When YAc(BO3)2 (C2/c) is calculated with HSE, the calculated Eg is 6.47 eV. We ran r2SCAN+rVV10 on K2YPaSe4 (P2/m) and found that its calculated Eg is 0.00 eV. We ran r²SCAN on Ca2CuN2 (I4/mmm) and found that its calculated Eg is 0.00 eV. We ran HSE on ordered LaSe0.5S0.5 (R-3m) and found that its calculated Eg is 0.00 eV. When K2TlCaBr5 (Cmc21) is calculated with r2SCAN+rVV10, the calculated Eg is 3.19 eV. We ran HSE on Sc3In3ZrSe8 (R-3m) and found that its calculated Eg is 0.29 eV. When BaCaBr4 (P2/c) is calculated with r2SCAN+rVV10, the calculated Eg is 5.12 eV. When ZnNiFeO(PO4)2 (Pnma) is calculated with HSE, the calculated Eg is 1.06 eV. When BeSO4 (I-4) is calculated with HSE, the calculated Eg is 9.14 eV. When CsRbPaBr6 (P-31c) is calculated with HSE, the calculated Eg is 3.38 eV. We ran HSE on KBN2H6 (P21) and found that its calculated Eg is 5.99 eV. When Ag3BrCl4 (Cc) is calculated with HSE, the calculated Eg is 0.49 eV.